Simulation summary

| compound | system | functional | remark | result |
|---|---|---|---|---|
| fcc Cu(111) / 11 atomic planes of Ta-terminated WC-type TaN(0001) / fcc Cu(111) junction | listed from the bottom up, matched at 4:3:4 surface cells, strained by up to 0.4%, each crystal's close-packed rows turned from the last one's by 30° then 30°, the two leads aligned | DFT-r2SCAN | an idealized interface | net Bader charge per area of the lower Cu -3.6 e/nm²; net Bader charge per area of the TaN 7.2 e/nm²; net Bader charge per area of the upper Cu -3.6 e/nm² |
| the fcc Cu(111) / hcp Ru(10-10) junction | listed from the bottom up, matched at 10:5 surface cells, strained by up to 1.8%, each crystal's close-packed rows turned from the last one's by 19° | DFT-r2SCAN | an idealized interface | net Bader charge per area of the lower Cu 0.4 e/nm²; net Bader charge per area of the upper Ru -0.4 e/nm² |
| the fcc Cu(111) / about 10 Å of melt-quenched W2C / fcc Cu(111) junction | the lowest in energy of 3 small samples, listed from the bottom up, close-packed rows parallel, the two leads twinned | DFT-r2SCAN | a learned potential made the glass | net Bader charge per area of the lower Cu -0.1 e/nm²; net Bader charge per area of the W2C 0.0 e/nm²; net Bader charge per area of the upper Cu 0.1 e/nm² |
| fcc Cu(001) / 4 atomic planes of rock-salt TiN(001) / fcc Cu(001) junction | listed from the bottom up, matched at 13:10:13 surface cells, strained by up to 2.4%, each crystal's close-packed rows turned from the last one's by 15° then 15° | DFT-r2SCAN | an idealized interface | net Bader charge per area of the lower Cu -0.7 e/nm²; net Bader charge per area of the TiN 1.4 e/nm²; net Bader charge per area of the upper Cu -0.7 e/nm² |
| (111)/(110) interphase boundary between fcc copper and Os₂Al₃-structure Ru₂Al₃ | listed from the bottom up, matched at 12:2 surface cells, strained by up to 2.6%, each crystal's close-packed rows turned from the last one's by 11° | DFT-r2SCAN | an idealized interface | net Bader charge per area of the lower Cu -3.0 e/nm²; net Bader charge per area of the upper Ru2Al3 3.0 e/nm² |
| fcc Cu(111) / 4 atomic planes of W2N (fcc metal with ordered N in half of its octahedral holes)(001) / fcc Cu(111) junction | listed from the bottom up, matched at 10:3:10 surface cells, strained by up to 1.4%, each crystal's close-packed rows turned from the last one's by 14° then 14°, the two leads twinned | DFT-r2SCAN | an idealized interface | net Bader charge per area of the lower Cu -1.2 e/nm²; net Bader charge per area of the W2N 2.5 e/nm²; net Bader charge per area of the upper Cu -1.2 e/nm² |
| fcc Cu(111)/hcp Re(0001)/fcc Cu(111) heterostructure with an Re thickness of 4 atomic planes | listed from the bottom up, matched at 16:13:16 surface cells, strained by up to 1.1%, each crystal's close-packed rows turned from the last one's by 14° then 14°, the two leads aligned | DFT-r2SCAN | an idealized interface | net Bader charge per area of the lower Cu -0.5 e/nm²; net Bader charge per area of the Re 0.9 e/nm²; net Bader charge per area of the upper Cu -0.5 e/nm² |
| fcc Cu(111) / L12 Al3Zr(111) junction | listed from the bottom up, matched at 16:3 surface cells, strained by up to 0.5%, each crystal's close-packed rows turned from the last one's by 30° | DFT-r2SCAN | an idealized interface | net Bader charge per area of the lower Cu -5.3 e/nm²; net Bader charge per area of the upper Al3Zr 5.3 e/nm² |
| fcc Cu(111) / Y-terminated CrB-type YSi(010) junction | listed from the bottom up, matched at 6:2 surface cells, strained by up to 1.1%, close-packed rows parallel | DFT-r2SCAN | an idealized interface | net Bader charge per area of the lower Cu -4.4 e/nm²; net Bader charge per area of the upper YSi 4.4 e/nm² |
| interface between fcc Cu(111) and B20-type PtAl(001) | listed from the bottom up, matched at 17:4 surface cells, strained by up to 1.9%, each crystal's close-packed rows turned from the last one's by 6° | DFT-r2SCAN | an idealized interface | net Bader charge per area of the lower Cu -0.9 e/nm²; net Bader charge per area of the upper PtAl 0.9 e/nm² |
| fcc Cu(111) / fluorite PtAl2(110) junction | listed from the bottom up, matched at 14:3 surface cells, strained by up to 2.4%, each crystal's close-packed rows turned from the last one's by 4° | DFT-r2SCAN | an idealized interface | net Bader charge per area of the lower Cu -2.9 e/nm²; net Bader charge per area of the upper PtAl2 2.9 e/nm² |
| the fcc Cu(111) / 1 atomic plane of hcp Ti(0001) / fcc Cu(111) junction | listed from the bottom up, matched at 4:3:4 surface cells, strained by up to 0.4%, each crystal's close-packed rows turned from the last one's by 30° then 30°, the two leads twinned | DFT-r2SCAN | an idealized interface; a layer is distorted or partly rebuilt | net Bader charge per area of the lower Cu -6.1 e/nm²; net Bader charge per area of the Ti 15.5 e/nm²; net Bader charge per area of the upper Cu -9.4 e/nm² |